Crystal, Case, Theory, Remark, Isotropic hyperfine interaction with the ²⁹Si nucleus [MHz], ²⁹Si anisotropic hyperfine parameter b (with A∥ = a + 2b) [MHz]
diamond cubic silicon, "interstitial Ca, charge +1, spin 1/2, about C3v symmetry, nucleus: Si with 4 Si at 2.36 Å, 7.07 Å from the atom with the most spin, mean of 3 alike", r2SCAN on HSE06 geometries, probably depends on the cell's size; the isotropic part lacks core polarization, -15.2, -0.16